Formula & Case & Functional & Remark & Net W growth per cycle (200 °C) [atoms/nm²] & Net W growth per cycle (300 °C) [atoms/nm²] & Net W growth per cycle (400 °C) [atoms/nm²] \\
\hline
thermal ALD of tungsten films on W(110) from WCl6, with B2H6 as the second reactant & doses: 10 Pa for 2 s then 100 Pa for 10 s, with 5 s purges & a mean-field microkinetic model on optB88-vdW//rev-vdW-DF2 (worse than guessing on published processes) & this model missed its lab check; self-limited growth & 0.58 & 6.7 & 12 \\